- CsPbICl2 in P4/mmm, tetragonal: PET-OMAD-S (machine-learned potential) (remark: doubtful: the cell and its end members may not have kept one structure) ΔE_mix vs. Pm-3m CsPbCl3 and Pm-3m CsPbI3 11.42 meV atom⁻¹